Relaxed structures from a DFT study of the etch step (*O)Si(OH)3 + H2O(g) + H2O(g) → *OH + H2O(g) + Si(OH)4(g) (H2O breaking the last Si-O back bond, with a second H2O as the proton's relay; once the site has reacted with 2 H2O) on amorphous Si2N2O with 1.7 NH2, 3.4 OH and 3.4 NH per nm²

They can include metastable forms, forms that only their symmetry keeps from distorting, and reference structures, such as a clean host or a free molecule. Many lattices were held, and may come from another functional. Learned potentials proposed many of the starting structures, and made any amorphous part.

A slab (26 H, 38 N, 19 O and 35 Si atoms), relaxed in r2SCAN+rVV10 with the first 43 atoms held:
118
Lattice="10.922 0 0 0.0679 10.7905 0 0 0 25" pbc="T T F"
H 0.708 9.594 6
H 10.115 7.177 6.79
N 0.896 10.101 6.853
H 7.609 5.787 6.981
H 4.85 7.588 7.139
H 3.106 3.447 7.18
H 0.412 4.178 7.151
H 6.426 8.573 7.28
H 3.903 5.499 7.486
H 7.761 3.693 7.649
O 9.733 1.228 7.785
H 4.053 0.94 7.923
N 7.094 8.241 7.956
Si 10.594 10.637 7.956
N 2.712 3.195 8.079
Si 4.576 6.609 8.206
Si 7.427 6.565 8.23
Si 10.137 7.73 8.165
N 9.49 9.339 8.226
N 7.232 0.273 8.261
Si 1.631 9.395 8.302
H 3.095 9.39 8.338
N 7.762 3.069 8.437
Si 1.142 3.917 8.402
H 6.286 0.528 8.525
Si 8.35 1.501 8.583
N 0.922 7.84 8.628
Si 3.59 1.934 8.909
Si 7.85 9.495 8.861
N 6.018 6.035 9.082
N 8.939 6.819 9.06
N 0.775 10.541 9.269
N 3.588 7.161 9.469
O 0.424 2.97 9.571
N 1.164 5.246 9.554
Si 1.85 6.815 9.665
O 4.874 2.335 9.835
O 2.588 1.441 10.069
Si 8.107 3.356 10.133
N 8.503 1.684 10.305
N 9.365 4.446 10.44
Si 9.002 6.091 10.548
Si 0.161 4.258 10.594
Si 1.466 0.427 10.613
N 7.659 9.669 10.613
Si 6.157 5.461 10.716
N 6.689 3.83 10.951
Si 3.834 7.157 11.189
Si 7.778 0.544 11.265
Si 5.573 2.566 11.285
N 7.502 6.34 11.342
O 10.331 6.604 11.304
O 2.446 10.007 11.274
N 2.102 7.232 11.351
O 4.785 5.863 11.486
N 0.453 1.019 11.907
N 6.283 1.122 11.982
Si 1.803 8.749 12.076
N 0.139 9.08 12.107
O 4.409 8.34 12.152
O 4.579 3.348 12.273
N 0.385 4.007 12.345
Si 7.963 9.22 12.316
N 8.812 10.731 12.542
Si 10.414 7.614 12.588
Si 10.478 10.593 12.701
Si 0.828 2.416 12.874
Si 7.948 6.443 12.981
N 8.81 7.919 12.967
N 2.444 2.285 13.343
Si 5.911 0.185 13.447
N 6.629 9.347 13.404
Si 3.708 3.388 13.604
N 8.887 5.158 13.641
Si 10.629 5.038 13.726
N 0.332 6.687 13.744
N 2.328 8.604 13.722
Si 3.987 8.977 13.65
N 4.285 10.693 13.686
O 3.405 4.88 14.146
N 6.805 6.477 14.23
O 10.922 2.123 14.278
O 10.721 10.438 14.335
Si 3.244 1.134 14.377
O 6.788 3.675 14.643
O 6.569 0.969 14.749
Si 6.447 8.111 14.689
Si 1.424 7.56 14.777
N 4.376 2.397 14.859
Si 7.63 5.057 14.884
N 4.797 8.318 14.99
Si 0.355 0.85 15.235
Si 6.022 2.407 15.323
N 0.078 4.542 15.312
N 2.041 0.637 15.49
H 0.288 3.598 15.573
H 4.296 7.663 15.577
H 10.857 8.995 15.55
H 0.651 5.182 15.842
Si 3.331 5.205 15.758
N 2.395 6.618 15.848
O 0.604 8.403 15.922
O 7.415 8.412 15.982
H 2.309 10.62 16.074
H 7.388 9.322 16.294
O 4.818 5.475 16.385
N 8.11 5.164 16.521
H 3.03 3.16 16.557
O 2.613 4.028 16.636
H 9.107 4.962 16.608
H 9.597 0.988 16.678
O 10.558 0.957 16.683
H 2.23 6.945 16.796
H 5.197 4.728 16.875
H 7.936 6.079 16.927
N 6.236 2.638 16.996
H 7.004 3.233 17.294
H 5.953 1.976 17.701

A slab (26 H, 38 N, 19 O and 35 Si atoms), relaxed in r2SCAN+rVV10 with the first 43 atoms held:
118
Lattice="10.922 0 0 0.0679 10.7905 0 0 0 25" pbc="T T F"
H 0.708 9.594 6
H 10.115 7.177 6.79
N 0.896 10.101 6.853
H 7.609 5.787 6.981
H 4.85 7.588 7.139
H 3.106 3.447 7.18
H 0.412 4.178 7.151
H 6.426 8.573 7.28
H 3.903 5.499 7.486
H 7.761 3.693 7.649
O 9.733 1.228 7.785
H 4.053 0.94 7.923
N 7.094 8.241 7.956
Si 10.594 10.637 7.956
N 2.712 3.195 8.079
Si 4.576 6.609 8.206
Si 7.427 6.565 8.23
Si 10.137 7.73 8.165
N 9.49 9.339 8.226
N 7.232 0.273 8.261
Si 1.631 9.395 8.302
H 3.095 9.39 8.338
N 7.762 3.069 8.437
Si 1.142 3.917 8.402
H 6.286 0.528 8.525
Si 8.35 1.501 8.583
N 0.922 7.84 8.628
Si 3.59 1.934 8.909
Si 7.85 9.495 8.861
N 6.018 6.035 9.082
N 8.939 6.819 9.06
N 0.775 10.541 9.269
N 3.588 7.161 9.469
O 0.424 2.97 9.571
N 1.164 5.246 9.554
Si 1.85 6.815 9.665
O 4.874 2.335 9.835
O 2.588 1.441 10.069
Si 8.107 3.356 10.133
N 8.503 1.684 10.305
N 9.365 4.446 10.44
Si 9.002 6.091 10.548
Si 0.161 4.258 10.594
Si 1.466 0.426 10.614
N 7.658 9.668 10.61
Si 6.156 5.461 10.715
N 6.691 3.832 10.951
Si 3.834 7.159 11.189
Si 7.777 0.544 11.263
Si 5.571 2.571 11.285
N 7.503 6.337 11.343
O 10.33 6.599 11.313
O 2.443 10.004 11.271
N 2.1 7.232 11.351
O 4.788 5.868 11.485
N 0.453 1.013 11.914
N 6.283 1.127 11.977
O 4.408 8.342 12.148
Si 1.805 8.749 12.08
N 0.139 9.077 12.131
O 4.577 3.372 12.255
Si 7.964 9.219 12.312
N 0.378 4.002 12.352
N 8.811 10.729 12.537
Si 10.414 7.608 12.599
Si 10.473 10.593 12.717
Si 0.836 2.408 12.878
Si 7.935 6.446 12.984
N 8.808 7.916 12.971
N 2.454 2.289 13.325
Si 5.915 0.186 13.441
N 6.628 9.346 13.393
Si 3.71 3.401 13.594
Si 10.619 5.033 13.702
N 8.877 5.178 13.675
N 0.338 6.668 13.748
N 2.333 8.602 13.72
Si 3.994 8.977 13.651
N 4.293 10.69 13.68
O 3.386 4.884 14.14
N 6.78 6.473 14.218
O 0.017 2.125 14.284
Si 3.258 1.143 14.363
O 10.69 10.45 14.359
O 6.599 0.959 14.734
Si 6.448 8.119 14.682
N 4.404 2.396 14.808
O 6.854 3.644 14.766
Si 1.44 7.55 14.777
Si 7.613 5.076 14.914
N 4.8 8.316 14.994
Si 0.37 0.851 15.238
Si 6.012 2.369 15.33
N 0.066 4.477 15.311
N 2.056 0.591 15.447
H 4.287 7.634 15.544
H 10.863 9.001 15.513
H 10.422 3.678 15.571
Si 3.24 5.146 15.769
N 2.441 6.65 15.838
H 10.713 5.236 15.933
O 0.587 8.392 15.903
O 7.459 8.427 15.94
H 2.316 10.507 15.929
H 1.499 3.99 16.113
H 7.618 9.362 16.112
O 2.413 3.966 16.514
O 4.692 5.272 16.501
N 8.112 5.271 16.528
O 10.518 0.963 16.663
H 8.279 6.234 16.805
H 2.22 6.927 16.79
H 5.043 4.451 16.887
N 6.063 2.509 17.045
H 7.536 4.819 17.227
H 0.152 1.183 17.415
H 6.961 2.392 17.5
H 5.367 1.975 17.551

A slab (28 H, 38 N, 20 O and 35 Si atoms), relaxed in r2SCAN+rVV10 with the first 43 atoms held:
121
Lattice="10.922 0 0 0.0679 10.7905 0 0 0 25" pbc="T T F"
H 0.708 9.594 6
H 10.115 7.177 6.79
N 0.896 10.101 6.853
H 7.609 5.787 6.981
H 4.85 7.588 7.139
H 3.106 3.447 7.18
H 0.412 4.178 7.151
H 6.426 8.573 7.28
H 3.903 5.499 7.486
H 7.761 3.693 7.649
O 9.733 1.228 7.785
H 4.053 0.94 7.923
N 7.094 8.241 7.956
Si 10.594 10.637 7.956
N 2.712 3.195 8.079
Si 4.576 6.609 8.206
Si 7.427 6.565 8.23
Si 10.137 7.73 8.165
N 9.49 9.339 8.226
N 7.232 0.273 8.261
Si 1.631 9.395 8.302
H 3.095 9.39 8.338
N 7.762 3.069 8.437
Si 1.142 3.917 8.402
H 6.286 0.528 8.525
Si 8.35 1.501 8.583
N 0.922 7.84 8.628
Si 3.59 1.934 8.909
Si 7.85 9.495 8.861
N 6.018 6.035 9.082
N 8.939 6.819 9.06
N 0.775 10.541 9.269
N 3.588 7.161 9.469
O 0.424 2.97 9.571
N 1.164 5.246 9.554
Si 1.85 6.815 9.665
O 4.874 2.335 9.835
O 2.588 1.441 10.069
Si 8.107 3.356 10.133
N 8.503 1.684 10.305
N 9.365 4.446 10.44
Si 9.002 6.091 10.548
Si 0.161 4.258 10.594
Si 1.473 0.425 10.615
N 7.65 9.649 10.591
Si 6.155 5.453 10.716
N 6.687 3.824 10.947
Si 7.759 0.53 11.239
Si 3.82 7.143 11.187
Si 5.568 2.562 11.302
O 10.34 6.617 11.278
O 2.446 9.995 11.262
N 7.506 6.32 11.352
N 2.088 7.23 11.352
O 4.778 5.853 11.484
N 0.518 1.046 11.945
N 6.252 1.081 11.931
Si 1.806 8.752 12.086
N 0.14 9.105 12.145
O 4.356 8.323 12.159
N 0.442 4.021 12.347
Si 7.965 9.194 12.282
O 4.663 3.36 12.377
N 8.811 10.712 12.494
Si 10.404 7.624 12.56
Si 10.471 10.64 12.696
Si 0.947 2.447 12.909
Si 7.963 6.408 12.991
N 8.805 7.897 12.958
N 6.616 9.275 13.333
Si 5.912 0.124 13.399
N 2.548 2.35 13.464
Si 10.669 5.042 13.692
N 8.923 5.131 13.659
N 0.311 6.696 13.717
Si 3.963 8.932 13.673
N 4.291 10.63 13.688
Si 3.907 3.345 13.793
N 2.289 8.614 13.753
N 6.809 6.392 14.232
O 0.093 2.195 14.302
O 10.636 10.574 14.338
Si 3.316 1.09 14.433
O 6.702 0.844 14.625
O 3.848 4.759 14.616
Si 6.454 8.064 14.637
O 6.936 3.499 14.696
Si 1.234 7.702 14.786
N 4.535 2.219 14.929
Si 7.638 4.953 14.862
N 4.799 8.22 14.956
Si 0.39 0.905 15.247
N 0.229 4.532 15.295
H 10.636 9.238 15.315
Si 6.192 2.199 15.432
H 4.397 7.429 15.442
N 2.058 0.568 15.473
H 10.727 3.656 15.573
H 1.91 5.809 15.84
O 0.267 8.58 15.771
H 10.817 5.256 15.929
O 7.465 8.404 15.884
N 1.985 6.801 16.038
H 7.628 9.345 16.01
H 2.293 10.514 16.011
H 1.939 3.918 16.275
Si 4.036 4.679 16.28
N 7.909 5.178 16.538
O 10.531 1.053 16.664
O 5.372 3.891 16.794
H 3.529 6.695 16.806
O 2.704 3.962 16.878
O 4.34 6.144 16.914
H 8.154 6.107 16.859
H 1.459 6.963 16.892
N 6.792 1.805 16.973
H 6.124 4.501 16.973
H 7.283 0.936 17.096
H 8.36 4.447 17.073
H 0.161 1.104 17.448
H 6.422 2.186 17.825

A slab (28 H, 38 N, 20 O and 35 Si atoms), relaxed in r2SCAN+rVV10 with the first 43 atoms held:
121
Lattice="10.922 0 0 0.0679 10.7905 0 0 0 25" pbc="T T F"
H 0.708 9.594 6
H 10.115 7.177 6.79
N 0.896 10.101 6.853
H 7.609 5.787 6.981
H 4.85 7.588 7.139
H 3.106 3.447 7.18
H 0.412 4.178 7.151
H 6.426 8.573 7.28
H 3.903 5.499 7.486
H 7.761 3.693 7.649
O 9.733 1.228 7.785
H 4.053 0.94 7.923
N 7.094 8.241 7.956
Si 10.594 10.637 7.956
N 2.712 3.195 8.079
Si 4.576 6.609 8.206
Si 7.427 6.565 8.23
Si 10.137 7.73 8.165
N 9.49 9.339 8.226
N 7.232 0.273 8.261
Si 1.631 9.395 8.302
H 3.095 9.39 8.338
N 7.762 3.069 8.437
Si 1.142 3.917 8.402
H 6.286 0.528 8.525
Si 8.35 1.501 8.583
N 0.922 7.84 8.628
Si 3.59 1.934 8.909
Si 7.85 9.495 8.861
N 6.018 6.035 9.082
N 8.939 6.819 9.06
N 0.775 10.541 9.269
N 3.588 7.161 9.469
O 0.424 2.97 9.571
N 1.164 5.246 9.554
Si 1.85 6.815 9.665
O 4.874 2.335 9.835
O 2.588 1.441 10.069
Si 8.107 3.356 10.133
N 8.503 1.684 10.305
N 9.365 4.446 10.44
Si 9.002 6.091 10.548
Si 0.161 4.258 10.594
Si 1.476 0.422 10.615
N 7.655 9.654 10.595
Si 6.153 5.451 10.713
N 6.685 3.823 10.948
Si 7.763 0.533 11.244
Si 3.821 7.141 11.187
Si 5.568 2.56 11.305
N 7.5 6.328 11.338
O 10.339 6.62 11.275
O 2.448 9.992 11.266
N 2.09 7.227 11.353
O 4.775 5.847 11.482
N 0.524 1.045 11.946
N 6.252 1.078 11.934
Si 1.806 8.747 12.089
N 0.141 9.104 12.131
O 4.362 8.319 12.163
N 0.443 4.017 12.342
Si 7.964 9.202 12.286
O 4.669 3.347 12.395
N 8.815 10.717 12.504
Si 10.401 7.628 12.556
Si 10.478 10.635 12.693
Si 0.946 2.446 12.912
Si 7.955 6.418 12.974
N 8.802 7.903 12.953
N 6.614 9.277 13.341
Si 5.91 0.125 13.406
N 2.547 2.35 13.478
N 8.918 5.134 13.611
Si 10.661 5.042 13.682
N 0.301 6.701 13.711
Si 3.963 8.926 13.676
N 4.285 10.629 13.695
Si 3.908 3.346 13.809
N 2.292 8.603 13.757
N 6.807 6.385 14.219
O 0.085 2.179 14.301
O 10.674 10.543 14.333
Si 3.317 1.09 14.441
O 6.681 0.853 14.633
O 3.873 4.75 14.648
Si 6.453 8.053 14.637
O 6.967 3.478 14.655
Si 7.656 4.939 14.818
Si 1.254 7.663 14.789
N 4.522 2.225 14.969
N 4.8 8.217 14.962
Si 0.381 0.894 15.248
N 0.214 4.551 15.259
Si 6.2 2.22 15.449
H 10.683 9.205 15.35
N 2.061 0.61 15.521
H 4.389 7.437 15.46
H 10.883 3.63 15.575
H 1.885 5.712 15.8
O 0.324 8.555 15.803
H 10.829 5.243 15.933
O 7.464 8.374 15.89
N 1.996 6.706 16.009
H 7.582 9.313 16.069
H 2.299 10.561 16.068
Si 4.115 4.651 16.305
N 7.936 5.173 16.498
H 2.637 3.03 16.638
O 10.499 1.028 16.654
O 5.509 3.908 16.73
H 8.159 6.118 16.793
H 3.49 6.627 16.78
H 6.284 4.514 16.876
H 1.478 6.872 16.868
N 6.812 1.779 16.971
O 2.846 3.9 16.999
H 8.476 4.481 17.003
O 4.323 6.115 16.958
H 7.364 0.945 17.07
H 0.098 1.01 17.459
H 6.574 2.225 17.836

A slab (28 H, 38 N, 20 O and 35 Si atoms), relaxed in r2SCAN+rVV10 with the first 43 atoms held:
121
Lattice="10.922 0 0 0.0679 10.7905 0 0 0 25" pbc="T T F"
H 0.708 9.594 6
H 10.115 7.177 6.79
N 0.896 10.101 6.853
H 7.609 5.787 6.981
H 4.85 7.588 7.139
H 3.106 3.447 7.18
H 0.412 4.178 7.151
H 6.426 8.573 7.28
H 3.903 5.499 7.486
H 7.761 3.693 7.649
O 9.733 1.228 7.785
H 4.053 0.94 7.923
N 7.094 8.241 7.956
Si 10.594 10.637 7.956
N 2.712 3.195 8.079
Si 4.576 6.609 8.206
Si 7.427 6.565 8.23
Si 10.137 7.73 8.165
N 9.49 9.339 8.226
N 7.232 0.273 8.261
Si 1.631 9.395 8.302
H 3.095 9.39 8.338
N 7.762 3.069 8.437
Si 1.142 3.917 8.402
H 6.286 0.528 8.525
Si 8.35 1.501 8.583
N 0.922 7.84 8.628
Si 3.59 1.934 8.909
Si 7.85 9.495 8.861
N 6.018 6.035 9.082
N 8.939 6.819 9.06
N 0.775 10.541 9.269
N 3.588 7.161 9.469
O 0.424 2.97 9.571
N 1.164 5.246 9.554
Si 1.85 6.815 9.665
O 4.874 2.335 9.835
O 2.588 1.441 10.069
Si 8.107 3.356 10.133
N 8.503 1.684 10.305
N 9.365 4.446 10.44
Si 9.002 6.091 10.548
Si 0.161 4.258 10.594
Si 1.473 0.425 10.615
N 7.646 9.649 10.591
Si 6.156 5.454 10.718
N 6.686 3.822 10.95
Si 7.753 0.53 11.237
Si 3.815 7.146 11.195
Si 5.568 2.559 11.299
O 10.341 6.628 11.262
O 2.445 10.007 11.289
N 7.51 6.316 11.358
N 2.088 7.242 11.353
O 4.781 5.86 11.486
N 0.504 1.06 11.926
N 6.242 1.074 11.932
Si 1.81 8.756 12.112
N 0.142 9.117 12.142
O 4.331 8.312 12.202
N 0.447 4.035 12.333
Si 7.961 9.195 12.283
O 4.656 3.353 12.368
Si 10.409 7.633 12.542
N 8.803 10.713 12.496
Si 10.467 10.653 12.678
Si 0.926 2.457 12.894
Si 7.973 6.41 12.997
N 8.81 7.901 12.955
N 6.61 9.271 13.336
Si 5.897 0.114 13.401
N 2.532 2.344 13.451
N 8.937 5.136 13.676
Si 10.678 5.06 13.702
N 0.326 6.704 13.683
Si 3.942 8.916 13.722
N 4.274 10.622 13.71
Si 3.884 3.351 13.771
N 2.265 8.615 13.801
N 6.81 6.389 14.228
O 0.077 2.209 14.285
O 10.648 10.605 14.315
Si 3.301 1.095 14.426
O 6.674 0.848 14.628
O 3.8 4.765 14.579
Si 6.453 8.06 14.643
O 6.943 3.495 14.673
Si 1.155 7.713 14.812
N 4.509 2.241 14.937
Si 7.642 4.952 14.857
N 4.806 8.223 14.995
Si 0.365 0.939 15.243
H 10.544 9.288 15.222
N 0.219 4.57 15.289
Si 6.18 2.215 15.417
H 1.146 4.161 15.389
N 2.046 0.642 15.521
H 4.426 7.484 15.586
H 10.514 3.875 15.674
O 0.124 8.611 15.707
O 7.475 8.388 15.884
H 7.642 9.325 16.024
H 2.279 10.599 16.079
Si 4.015 4.694 16.242
H 1.298 5.93 16.177
N 1.775 6.842 16.177
N 7.907 5.178 16.535
O 10.476 1.057 16.645
H 3.161 6.592 16.632
H 2.83 2.888 16.706
O 5.407 4 16.736
H 8.232 6.099 16.811
O 4.087 6.175 16.849
O 2.752 3.84 16.853
H 6.169 4.611 16.894
N 6.728 1.826 16.974
H 1.387 7.327 16.983
H 7.23 0.968 17.127
H 8.388 4.451 17.051
H 0.073 1.149 17.446
H 6.438 2.294 17.812

A slab (28 H, 38 N, 20 O and 35 Si atoms), relaxed in r2SCAN+rVV10 with the first 43 atoms held:
121
Lattice="10.922 0 0 0.0679 10.7905 0 0 0 27.5" pbc="T T F"
H 0.708 9.594 6
H 10.115 7.177 6.79
N 0.896 10.101 6.853
H 7.609 5.787 6.981
H 4.85 7.588 7.139
H 3.106 3.447 7.18
H 0.412 4.178 7.151
H 6.426 8.573 7.28
H 3.903 5.499 7.486
H 7.761 3.693 7.649
O 9.733 1.228 7.785
H 4.053 0.94 7.923
N 7.094 8.241 7.956
Si 10.594 10.637 7.956
N 2.712 3.195 8.079
Si 4.576 6.609 8.206
Si 7.427 6.565 8.23
Si 10.137 7.73 8.165
N 9.49 9.339 8.226
N 7.232 0.273 8.261
Si 1.631 9.395 8.302
H 3.095 9.39 8.338
N 7.762 3.069 8.437
Si 1.142 3.917 8.402
H 6.286 0.528 8.525
Si 8.35 1.501 8.583
N 0.922 7.84 8.628
Si 3.59 1.934 8.909
Si 7.85 9.495 8.861
N 6.018 6.035 9.082
N 8.939 6.819 9.06
N 0.775 10.541 9.269
N 3.588 7.161 9.469
O 0.424 2.97 9.571
N 1.164 5.246 9.554
Si 1.85 6.815 9.665
O 4.874 2.335 9.835
O 2.588 1.441 10.069
Si 8.107 3.356 10.133
N 8.503 1.684 10.305
N 9.365 4.446 10.44
Si 9.002 6.091 10.548
Si 0.161 4.258 10.594
Si 1.473 0.426 10.615
N 7.65 9.649 10.591
Si 6.155 5.453 10.716
N 6.687 3.824 10.947
Si 7.759 0.53 11.238
Si 3.82 7.143 11.187
Si 5.568 2.562 11.302
O 10.34 6.617 11.277
O 2.446 9.996 11.263
N 7.506 6.32 11.352
N 2.088 7.23 11.353
O 4.779 5.854 11.484
N 0.518 1.047 11.944
N 6.251 1.081 11.931
Si 1.807 8.752 12.087
N 0.141 9.105 12.146
O 4.356 8.324 12.16
N 0.443 4.022 12.346
Si 7.965 9.195 12.281
O 4.662 3.359 12.376
N 8.811 10.712 12.494
Si 10.405 7.624 12.559
Si 10.471 10.641 12.695
Si 0.947 2.447 12.909
Si 7.963 6.409 12.992
N 8.806 7.898 12.958
N 6.616 9.276 13.332
Si 5.912 0.124 13.399
N 2.548 2.349 13.464
Si 10.669 5.041 13.691
N 8.924 5.131 13.658
N 0.312 6.695 13.716
Si 3.963 8.931 13.674
N 4.291 10.629 13.69
Si 3.906 3.346 13.792
N 2.289 8.614 13.754
N 6.81 6.393 14.233
O 0.094 2.197 14.302
O 10.636 10.578 14.338
Si 3.315 1.091 14.434
O 6.703 0.845 14.625
O 3.847 4.76 14.613
Si 6.456 8.066 14.637
O 6.935 3.5 14.697
Si 1.232 7.703 14.786
N 4.535 2.219 14.928
Si 7.638 4.954 14.862
N 4.801 8.22 14.956
Si 0.389 0.908 15.248
N 0.227 4.534 15.296
H 10.633 9.242 15.305
Si 6.191 2.2 15.431
H 4.402 7.43 15.447
N 2.057 0.57 15.475
H 10.726 3.657 15.573
O 0.259 8.582 15.764
H 10.811 5.257 15.928
H 1.897 5.814 15.859
O 7.466 8.409 15.883
N 1.976 6.807 16.046
H 7.637 9.35 16
H 2.291 10.514 16.011
H 1.936 3.922 16.269
Si 4.033 4.682 16.277
N 7.911 5.176 16.537
O 10.531 1.058 16.665
O 5.368 3.895 16.797
H 3.517 6.696 16.798
O 2.701 3.965 16.874
O 4.333 6.15 16.907
H 8.158 6.104 16.861
H 1.451 6.981 16.898
N 6.788 1.808 16.974
H 6.12 4.504 16.976
H 7.268 0.932 17.099
H 8.359 4.443 17.072
H 0.161 1.108 17.448
H 6.411 2.186 17.823

A slab (32 H, 38 N, 22 O and 35 Si atoms), relaxed in r2SCAN+rVV10 with the first 43 atoms held:
127
Lattice="10.922 0 0 0.0679 10.7905 0 0 0 27.5" pbc="T T F"
H 0.708 9.594 6
H 10.115 7.177 6.79
N 0.896 10.101 6.853
H 7.609 5.787 6.981
H 4.85 7.588 7.139
H 3.106 3.447 7.18
H 0.412 4.178 7.151
H 6.426 8.573 7.28
H 3.903 5.499 7.486
H 7.761 3.693 7.649
O 9.733 1.228 7.785
H 4.053 0.94 7.923
N 7.094 8.241 7.956
Si 10.594 10.637 7.956
N 2.712 3.195 8.079
Si 4.576 6.609 8.206
Si 7.427 6.565 8.23
Si 10.137 7.73 8.165
N 9.49 9.339 8.226
N 7.232 0.273 8.261
Si 1.631 9.395 8.302
H 3.095 9.39 8.338
N 7.762 3.069 8.437
Si 1.142 3.917 8.402
H 6.286 0.528 8.525
Si 8.35 1.501 8.583
N 0.922 7.84 8.628
Si 3.59 1.934 8.909
Si 7.85 9.495 8.861
N 6.018 6.035 9.082
N 8.939 6.819 9.06
N 0.775 10.541 9.269
N 3.588 7.161 9.469
O 0.424 2.97 9.571
N 1.164 5.246 9.554
Si 1.85 6.815 9.665
O 4.874 2.335 9.835
O 2.588 1.441 10.069
Si 8.107 3.356 10.133
N 8.503 1.684 10.305
N 9.365 4.446 10.44
Si 9.002 6.091 10.548
Si 0.161 4.258 10.594
Si 1.469 0.426 10.614
N 7.672 9.645 10.599
Si 6.153 5.457 10.718
N 6.685 3.824 10.951
Si 7.783 0.519 11.235
Si 3.825 7.155 11.19
Si 5.585 2.543 11.284
N 7.5 6.332 11.347
O 10.335 6.601 11.296
O 2.451 10.001 11.256
N 2.094 7.232 11.35
O 4.772 5.849 11.489
N 0.494 1.033 11.934
N 6.256 1.057 11.894
Si 1.799 8.758 12.072
N 0.132 9.096 12.096
O 4.378 8.342 12.154
Si 7.972 9.206 12.303
O 4.682 3.282 12.4
N 0.428 4.002 12.351
N 8.814 10.724 12.517
Si 10.415 7.625 12.571
Si 10.48 10.611 12.706
Si 0.904 2.415 12.918
Si 7.943 6.441 12.99
N 8.813 7.911 12.964
Si 5.901 0.127 13.358
N 2.527 2.262 13.438
N 6.615 9.301 13.354
N 8.886 5.151 13.646
Si 3.8 3.359 13.721
Si 10.636 5.058 13.674
N 0.326 6.699 13.721
N 2.291 8.64 13.723
Si 3.96 8.958 13.667
N 4.294 10.68 13.715
N 6.815 6.468 14.25
O 0.068 2.153 14.313
O 10.699 10.478 14.335
Si 3.252 1.071 14.48
O 6.638 0.954 14.55
O 3.6 4.612 14.654
Si 6.433 8.127 14.696
O 6.805 3.655 14.758
Si 1.369 7.615 14.796
Si 7.624 5.053 14.898
N 4.768 8.251 14.968
N 4.438 2.336 15.105
Si 0.345 0.856 15.271
N 0.134 4.547 15.268
Si 6.221 2.267 15.372
H 2.896 5.965 15.4
N 2.023 0.556 15.535
H 4.218 7.571 15.495
H 10.656 8.949 15.533
H 10.579 3.727 15.618
N 2.413 6.764 15.816
H 1.557 4.085 15.927
H 10.901 5.323 15.904
O 0.441 8.401 15.898
O 7.362 8.596 15.948
H 2.257 10.513 16.093
Si 3.755 3.606 16.342
N 8.088 5.238 16.536
O 2.164 3.69 16.611
H 9.541 0.994 16.675
O 10.507 0.991 16.69
H 8.764 5.965 16.739
H 2.071 6.539 16.739
O 4.891 4.716 16.782
H 7.031 8.199 16.786
N 6.881 2.031 16.915
H 8.293 4.401 17.069
H 6.751 1.094 17.28
H 6.762 6.268 17.53
H 5.358 6.843 17.626
O 4.003 2.562 17.704
H 6.711 2.691 17.664
H 5.251 4.541 17.675
H 3.158 2.164 17.936
O 6.265 7.027 17.903
H 5.021 3.17 18.929
O 5.812 3.711 19.183
H 5.607 4.168 20.003

A slab (32 H, 38 N, 22 O and 35 Si atoms), relaxed in r2SCAN+rVV10 with the first 43 atoms held:
127
Lattice="10.922 0 0 0.0679 10.7905 0 0 0 27.5" pbc="T T F"
H 0.708 9.594 6
H 10.115 7.177 6.79
N 0.896 10.101 6.853
H 7.609 5.787 6.981
H 4.85 7.588 7.139
H 3.106 3.447 7.18
H 0.412 4.178 7.151
H 6.426 8.573 7.28
H 3.903 5.499 7.486
H 7.761 3.693 7.649
O 9.733 1.228 7.785
H 4.053 0.94 7.923
N 7.094 8.241 7.956
Si 10.594 10.637 7.956
N 2.712 3.195 8.079
Si 4.576 6.609 8.206
Si 7.427 6.565 8.23
Si 10.137 7.73 8.165
N 9.49 9.339 8.226
N 7.232 0.273 8.261
Si 1.631 9.395 8.302
H 3.095 9.39 8.338
N 7.762 3.069 8.437
Si 1.142 3.917 8.402
H 6.286 0.528 8.525
Si 8.35 1.501 8.583
N 0.922 7.84 8.628
Si 3.59 1.934 8.909
Si 7.85 9.495 8.861
N 6.018 6.035 9.082
N 8.939 6.819 9.06
N 0.775 10.541 9.269
N 3.588 7.161 9.469
O 0.424 2.97 9.571
N 1.164 5.246 9.554
Si 1.85 6.815 9.665
O 4.874 2.335 9.835
O 2.588 1.441 10.069
Si 8.107 3.356 10.133
N 8.503 1.684 10.305
N 9.365 4.446 10.44
Si 9.002 6.091 10.548
Si 0.161 4.258 10.594
Si 1.469 0.426 10.613
N 7.695 9.633 10.602
Si 6.154 5.448 10.714
N 6.683 3.816 10.951
Si 7.8 0.507 11.223
Si 3.824 7.129 11.2
Si 5.597 2.518 11.283
O 10.328 6.6 11.308
N 2.092 7.228 11.35
O 2.45 10.001 11.258
N 7.5 6.325 11.355
O 4.77 5.82 11.473
N 0.482 1.027 11.928
N 6.276 1.026 11.854
O 4.396 8.331 12.147
Si 1.8 8.751 12.065
N 0.135 9.091 12.09
N 0.382 4.004 12.35
Si 7.974 9.219 12.316
O 4.744 3.116 12.492
N 8.821 10.733 12.523
Si 10.416 7.627 12.579
Si 10.484 10.6 12.701
Si 0.857 2.423 12.901
Si 7.938 6.459 12.996
N 8.814 7.923 12.972
Si 5.889 0.174 13.336
N 2.479 2.317 13.389
N 6.627 9.353 13.387
Si 3.683 3.524 13.63
Si 3.967 8.98 13.641
Si 10.638 5.064 13.676
N 8.879 5.174 13.685
N 0.327 6.7 13.731
N 2.304 8.639 13.714
N 4.279 10.721 13.671
O 3.394 4.986 13.983
O 0.027 2.141 14.304
N 6.82 6.527 14.269
O 10.704 10.451 14.335
Si 3.219 1.128 14.38
O 6.535 1.083 14.525
Si 6.421 8.177 14.715
O 6.726 3.765 14.815
Si 1.43 7.568 14.786
Si 7.615 5.118 14.926
N 4.756 8.311 14.975
N 4.303 2.469 15.133
Si 0.344 0.846 15.249
N 0.151 4.528 15.274
H 2.921 5.875 15.276
Si 6.107 2.379 15.363
N 2.033 0.557 15.472
H 4.199 7.597 15.456
H 10.531 3.743 15.613
H 10.759 8.925 15.55
N 2.483 6.677 15.771
H 1.5 3.965 15.876
H 10.938 5.314 15.904
O 0.543 8.375 15.916
H 2.258 10.415 15.852
O 7.316 8.623 16.01
O 2.066 3.474 16.566
N 8.048 5.287 16.577
H 9.579 0.869 16.693
O 10.539 0.959 16.691
Si 3.603 3.116 16.657
H 2.151 6.439 16.695
H 8.686 6.038 16.813
H 6.918 8.228 16.813
N 6.701 2.069 16.923
O 4.62 4.316 17.078
H 8.28 4.444 17.089
H 6.637 1.105 17.227
H 6.551 6.183 17.446
H 5.099 6.667 17.451
H 6.532 2.685 17.705
H 2.96 1.382 17.847
O 3.73 1.965 17.838
O 5.974 6.898 17.787
H 4.939 4.261 18.002
H 4.749 2.678 19.282
O 5.434 3.341 19.488
H 5.227 3.702 20.355
